Simulation summary

Pd2Ni2SiGe3 [Pm] (+1.5% uniaxial strain along [100]) was studied in PBEsol, where its volume equals 14.2 A^3/atom.
MgZnO2 [R-3m] was studied in LDA, where its volume equals 9.4 A^3/atom.
Within MACE-MPA-0 (machine-learned potential), TiPt2NiSi4 [Pm] (+2.25% uniaxial strain along [010]) is found to have a volume of 14.7 A^3/atom.
Within MACE-MPA-0 (machine-learned potential), Ti3Nb2C2N3 [R3m] (+0.75% biaxial strain in the (0001) plane) is found to have a volume of 10.4 A^3/atom.